Calculated properties

Within r²SCAN, substitutional Mn on the Sc site at the Σ5 (310)[001] symmetric tilt grain boundary in L1₂-ordered Al3Sc (replacing Sc at the most compressed boundary site, coverage of one solute atom per 1.06 nm²) (remark: not checked against measurements) is found to have an impurity segregation energy with respect to a substitutional lattice site in bulk Al3Sc (negative if bound) of -0.03 eV.
substitutional Ti on Al sites at the Al3Sc(111)/O-terminated α-quartz SiO2(0001) coincidence interface (1 solute per 0.87 nm², 3:4 surface unit cell match, twist angle 30°, SiO2 strain 1.7% and 1.7%) was studied in GGA-PBEsol (remark: not checked against measurements; an idealized interface, with no sites tried inside the SiO2; the partner has distorted; a lower structure may exist), where its minimum segregation energy over all sites, relative to a substitutional site in bulk Al3Sc (negative if bound) equals -0.52 eV.
Within r²SCAN, P substituting for Al at the coincidence interface of Al3Sc(111) with N-terminated TiN(111) (one solute atom per 0.87 nm², matched at 1:4 surface cells, rotated by 0°, TiN strained by -3.4% and -3.4%) (remark: not checked against measurements; an idealized interface, with no sites tried inside the TiN) is found to have a minimum segregation energy over all sites, relative to a substitutional site in bulk Al3Sc (negative if bound) of -0.34 eV.